Q: What does r2SCAN+rVV10 give for Cl₃FGe (Cmc2₁, orthorhombic)?
A: The energy above the hull (EAH) is 24 meV atom⁻¹, the cohesive energy E_c is 3.26 eV atom⁻¹ and the D_calc is 2.47 g/cm3.

Q: What does r2SCAN+U give for I₆K₃Pu (P2₁/c, monoclinic)?
A: The net magnetization is 0.50 μB per atom.